DFT results

formula  space group  case  theory  remark  result
4H-silicon carbide  P6<sub>3</sub>mc  gallium-for-silicon substitution, on the 2b site with 4 C neighbours at a mean 1.89 Å  DFT (r2SCAN)  -  unpaired electrons (charge 0) 1; unpaired electrons (charge -1) 0.0
sinoite (disilicon dinitride oxide)  -  boron-for-nitrogen substitution  DFT (r2SCAN)  -  unpaired electrons (charge -2) 0.0; local moment on the B atom (charge +3, in its PAW sphere) 0.24 μB; local moment on the B atom (charge +1, in its PAW sphere) 0.24 μB; local moment on the B atom (charge -1, in its PAW sphere) 0.32 μB
c-silicon  -  ruthenium at an interstitial site  DFT (r2SCAN)  the spin is unsure; a lower state may be missing  unpaired electrons (charge +1) 1; unpaired electrons (charge 0) 2; unpaired electrons (charge -1) 1; local moment on the Ru atom (charge +1, in its PAW sphere) 0.64 μB; local moment on the Ru atom (charge 0, in its PAW sphere) 1.03 μB; local moment on the Ru atom (charge -1, in its PAW sphere) 0.53 μB
Ta3N5  Cmcm  interstitial Co  DFT (r2SCAN)  a lower state may be missing  unpaired electrons (charge +4) 1; unpaired electrons (charge +3) 0.0; unpaired electrons (charge +1) 2; unpaired electrons (charge 0) 1; local moment on the Co atom (charge +4, in its PAW sphere) 0.40 μB; local moment on the Co atom (charge +1, in its PAW sphere) 1.81 μB
hexagonal lanthanum oxide  -  rhenium-for-lanthanum substitution  DFT (r2SCAN)  the spin is unsure  unpaired electrons (charge +4) 0.0; unpaired electrons (charge +3) 1; unpaired electrons (charge +2) 2; unpaired electrons (charge 0) 2; unpaired electrons (charge -1) 3; unpaired electrons (charge -2) 2
α-SnO  P4/nmm  Mn on Sn's site  r²SCAN+rVV10  -  unpaired electrons (charge 0) 5; local moment on the Mn atom (charge 0, in its PAW sphere) 4.44 μB
rhombohedral BaTiO3  R3m  interstitial H  DFT (r2SCAN)  a lower state may be missing  unpaired electrons (charge +1) 0.0; unpaired electrons (charge 0) 1
ScAl<sub>7</sub>N<sub>8</sub>  Cm  oxygen at an interstitial site, an ordered alloy  DFT (r2SCAN)  the spin is unsure; a lower state may be missing  unpaired electrons (charge +2) 2; unpaired electrons (charge +1) 1; unpaired electrons (charge 0) 0.0; unpaired electrons (charge -2) 0.0; local moment on the O atom (charge +2, in its PAW sphere) 0.28 μB; local moment on the O atom (charge +1, in its PAW sphere) 0.09 μB
ferroelectric orthorhombic zirconia  -  sodium-for-zirconium substitution  DFT (r2SCAN)  the spin is unsure  unpaired electrons (charge 0) 1; unpaired electrons (charge -1) 0.0; unpaired electrons (charge -3) 0.0; local moment on the Na atom (charge 0, in its PAW sphere) 0.00 μB
monoclinic hafnium oxide  -  chromium at an interstitial site  DFT (r2SCAN)  a lower state may be missing  unpaired electrons (charge +5) 1; unpaired electrons (charge +4) 2; unpaired electrons (charge +3) 3; unpaired electrons (charge +2) 4; unpaired electrons (charge +1) 3; unpaired electrons (charge 0) 2
zinc-blende gallium arsenide  F-43m  antimony-for-gallium substitution  DFT (r2SCAN)  -  unpaired electrons (charge +2) 0.0; unpaired electrons (charge +1) 1; unpaired electrons (charge 0) 0.0; local moment on the Sb atom (charge +1, in its PAW sphere) 0.10 μB
2H-tungsten diselenide  P6<sub>3</sub>/mmc  phosphorus-for-tungsten substitution  r²SCAN+rVV10  -  unpaired electrons (charge 0) 1; unpaired electrons (charge -1) 0.0; local moment on the P atom (charge 0, in its PAW sphere) 0.01 μB
zinc-blende gallium antimonide  -  ruthenium at an interstitial site  r²SCAN+rVV10  the spin is unsure; a lower state may be missing; the guest may have taken a host atom's site  unpaired electrons (charge +1) 1; local moment on the Ru atom (charge +1, in its PAW sphere) 0.59 μB
PZT 50/50  R3m  molybdenum at an interstitial site  DFT (r2SCAN)  the spin is unsure; a lower state may be missing  unpaired electrons (charge 0) 2; unpaired electrons (charge -1) 1
zinc-blende CdS  F-43m  Cu on Cd's site  DFT (r2SCAN)  -  unpaired electrons (charge 0) 1; unpaired electrons (charge -1) 0.0
beta-silicon nitride  P6<sub>3</sub>/m  rhenium-for-silicon substitution  DFT (r2SCAN)  the spin is unsure  unpaired electrons (charge +2) 1; unpaired electrons (charge +1) 2; unpaired electrons (charge 0) 1; unpaired electrons (charge -1) 0.0; unpaired electrons (charge -3) 0.0; unpaired electrons (charge -4) 1
3R-molybdenum disulfide  -  aluminum-for-molybdenum substitution  r²SCAN+rVV10  the spin is unsure  unpaired electrons (charge -2) 1; unpaired electrons (charge -3) 0.0; local moment on the Al atom (charge -2, in its PAW sphere) 0.01 μB
HZO  P2<sub>1</sub>  tungsten-for-hafnium substitution, an ordered alloy  DFT (r2SCAN)  the spin is unsure  unpaired electrons (charge +2) 0.0; unpaired electrons (charge +1) 1; unpaired electrons (charge 0) 2; unpaired electrons (charge -1) 3; unpaired electrons (charge -2) 2; unpaired electrons (charge -3) 1
2H-tungsten disulfide  -  rhenium-for-tungsten substitution  r²SCAN+rVV10  the spin is unsure  unpaired electrons (charge +1) 0.0; unpaired electrons (charge 0) 1; unpaired electrons (charge -1) 0.0
bixbyite indium oxide  Ia-3  boron-for-indium substitution, on the 24d site with 6 O neighbours at a mean 2.19 Å  DFT (r2SCAN)  -  unpaired electrons (charge +4) 0.0; unpaired electrons (charge +3) 1; unpaired electrons (charge +2) 0.0; unpaired electrons (charge +1) 1; unpaired electrons (charge 0) 0.0; local moment on the B atom (charge +3, in its PAW sphere) -0.01 μB
Al<sub>7</sub>BN<sub>8</sub>  Cm  phosphorus at an interstitial site, an ordered alloy  DFT (r2SCAN)  the spin is unsure; a lower state may be missing  unpaired electrons (charge +3) 0.0; unpaired electrons (charge +1) 0.0; unpaired electrons (charge 0) 1; unpaired electrons (charge -1) 0.0; unpaired electrons (charge -3) 0.0; local moment on the P atom (charge 0, in its PAW sphere) 0.29 μB
arsenic triselenide  C2/m  nickel at an interstitial site  r²SCAN+rVV10  a lower state may be missing  unpaired electrons (charge +2) 2; unpaired electrons (charge +1) 1; unpaired electrons (charge 0) 0.0; local moment on the Ni atom (charge +2, in its PAW sphere) 1.21 μB; local moment on the Ni atom (charge +1, in its PAW sphere) 0.64 μB
corundum-type gallium oxide  -  lead-for-gallium substitution  DFT (r2SCAN)  -  unpaired electrons (charge +1) 0.0; unpaired electrons (charge 0) 1; unpaired electrons (charge -1) 0.0; local moment on the Pb atom (charge 0, in its PAW sphere) 0.26 μB
GeSi<sub>3</sub>  P-4m2  barium-for-germanium substitution, an ordered alloy  DFT (r2SCAN)  -  unpaired electrons (charge 0) 0.0; unpaired electrons (charge -1) 1; local moment on the Ba atom (charge -1, in its PAW sphere) 0.01 μB